formula	case	theory	remark	coating thickness t (highest atom of the surface before coating to highest atom of the monolayer, H ignored) [Å]
bare Al(111)	ordered monolayer of the phosphonic acid C10H6F17O3P (R-PO(OH)2 → RPO3H* + ½ H2, R = 1H,1H,2H,2H-perfluorodecyl), 2.9 molecules per nm², 1 per cell	rev-vdW-DF2	this kind of calculation missed its lab check	13.3